Calculated properties

Ga8PAs7 (space group Fmm2), Se substituting for As (site 1 of 3), 1 in 21 by r2SCAN => lattice parameter along the a axis 8.004 Å, lattice parameter b 16.02 Å, c lattice constant 11.31 Å, ⟨d⟩ from the doped site to its 4 NNs 2.566 Å, relative change in mean atomic volume 1.169 %
trigonal Ti3CrAl2C2 (space group No. 156), scandium substitutional on titanium (Sc(Ti)) (site 3 of 3), substituted fraction x = 1/12 by r2SCAN => lattice parameter along the a axis 3.013 Å, c lattice constant 13.47 Å, ⟨d⟩ from the doped site to its 3 NNs 2.217 Å, relative change in mean atomic volume 1.585 %
monoclinic ordered In0.375Ga0.625N (space group No. 8), germanium substitutional on indium (Ge(In)) (site 2 of 3), substituted fraction x = 1/6 by r2SCAN => lattice parameter along the a axis 10.75 Å, lattice parameter b 6.606 Å, c lattice constant 5.713 Å, ⟨d⟩ from the doped site to its 4 NNs 1.905 Å, relative change in mean atomic volume -1.236 %
trigonal Ca2Bi2Se5 (space group No. 164), cadmium substitutional on bismuth (Cd(Bi)), substituted fraction x = 1/8 by r2SCAN+D3(BJ) => lattice parameter along the a axis 4.143 Å, c lattice constant 16.42 Å, ⟨d⟩ from the doped site to its 6 NNs 2.898 Å, relative change in mean atomic volume -1.910 %
Ba2Nb2O7 (space group C2/m), Ca substituting for Ba, 1 in 6 by r2SCAN => lattice parameter along the a axis 7.382 Å, lattice parameter b 10.61 Å, c lattice constant 5.568 Å, ⟨d⟩ from the doped site to its 6 NNs 2.370 Å, relative change in mean atomic volume -5.074 %
Cd5S2Se3 (space group Cm) by r2SCAN => lattice parameter along the a axis 14.15 Å, lattice parameter b 4.269 Å, c lattice constant 10.46 Å, density 5.218 g/cc, mean distance to the closest neighbouring atom 2.591 Å, conventional unit-cell parameter β 119.6 deg
tetragonal dimanganese boride (space group No. 140) by r2SCAN => lattice parameter along the a axis 5.022 Å, c lattice constant 4.072 Å; vs experimental value: a = 5.149, c = 4.209 Å (tetragonal)
trigonal Ga5AlAs4Sb2 (space group No. 156), silicon substitutional on antimony (Si(Sb)) (next to 4 Ga), substituted fraction x = 1/8 by r2SCAN => lattice parameter along the a axis 4.080 Å, c lattice constant 20.33 Å, ⟨d⟩ from the doped site to its 4 NNs 2.389 Å, relative change in mean atomic volume -1.437 %
tetragonal CrMnPd6 (space group No. 123) by r2SCAN => lattice parameter along the a axis 3.898 Å, c lattice constant 7.787 Å
HfNAt, oxygen substitutional on nitrogen (O(N)) in a sheet, substituted fraction x = 1/8 by r2SCAN => lattice parameter along the a axis 3.788 Å, lattice parameter b 4.137 Å, vertical height h between the lowest and highest atoms 6.344 Å, ⟨d⟩ from the doped site to its 4 NNs 2.205 Å, change in the in-plane area per atom 1.183 %
Hf2GeSb (space group R3m), Ga substituting for Sb, 1 in 13 by r2SCAN => lattice parameter along the a axis 3.917 Å, c lattice constant 19.85 Å, ⟨d⟩ from the doped site to its 6 NNs 2.877 Å, relative change in mean atomic volume -0.371 %
PbSe3 (space group Pnma) by r2SCAN => lattice parameter along the a axis 8.925 Å, lattice parameter b 7.541 Å, c lattice constant 7.088 Å
LaSF (space group Pnma), Br substituting for F, 1 in 8 by r2SCAN => lattice parameter along the a axis 7.007 Å, lattice parameter b 4.286 Å, c lattice constant 9.224 Å, ⟨d⟩ from the doped site to its 3 NNs 3.032 Å, relative change in mean atomic volume 1.859 %
monoclinic Mg4Al7Ge (space group No. 5), two widely spaced dopants by r2SCAN => lattice parameter along the a axis 5.846 Å, lattice parameter b 24.99 Å, c lattice constant 5.870 Å, d_min(Ge–Ge) 5.101 Å
monoclinic GeSiS3 (space group No. 14) by r2SCAN+rVV10 => lattice parameter along the a axis 7.047 Å, lattice parameter b 10.50 Å, c lattice constant 6.562 Å, density 2.819 g/cc, mean distance to the closest neighbouring atom 2.179 Å, conventional unit-cell parameter β 107.2 deg
triclinic MnBiVO5 (space group No. 1), chromium substitutional on manganese (Cr(Mn)), substituted fraction x = 1/4 by HSE06 => lattice parameter along the a axis 5.327 Å, lattice parameter b 6.909 Å, c lattice constant 7.010 Å, ⟨d⟩ from the doped site to its 6 NNs 2.003 Å, relative change in mean atomic volume -2.248 %
V, (0001) film, about 11 Å thick by PBEsol => lattice parameter along the a axis 4.186 Å, mean distance to the closest neighbouring atom 2.414 Å, vertical height h between the lowest and highest atoms 9.581 Å
tetragonal ordered Mg0.5Hg0.5S (space group No. 122) by r2SCAN => lattice parameter along the a axis 5.773 Å, c lattice constant 11.63 Å
L12 Fe3Pt (space group No. 221) by r2SCAN => lattice parameter along the a axis 3.745 Å, density 11.46 g/cc, mean distance to the closest neighbouring atom 2.648 Å, shortest nearest-neighbor distance 2.648 Å; vs experimental value: a = 3.75 Å (L1_2)
monoclinic GaAl2P3 (space group No. 6) by r2SCAN => lattice parameter along the a axis 6.700 Å, lattice parameter b 3.869 Å, c lattice constant 9.475 Å
GeSi6 (space group I41/amd), As substituting for Si (site 2 of 3), 4.17% As by r2SCAN => lattice parameter along the a axis 3.872 Å, c lattice constant 38.33 Å, ⟨d⟩ from the doped site to its 4 NNs 2.435 Å, relative change in mean atomic volume 0.190 %
tetragonal YV4Fe8 (space group No. 139) by PBEsol => lattice parameter along the a axis 8.294 Å, c lattice constant 4.649 Å; vs experimental value: a = 8.529, c = 4.796 Å (ThMn12 type)
AgNi5Te8 (space group I-4m2) by r2SCAN => lattice parameter along the a axis 7.688 Å, c lattice constant 10.87 Å
L21 HfAu2In, magnesium substitutional on indium (Mg(In)), substituted fraction x = 1/8 by r2SCAN => lattice parameter along the a axis 6.724 Å, ⟨d⟩ from the doped site to its 8 NNs 2.795 Å, relative change in mean atomic volume -0.514 %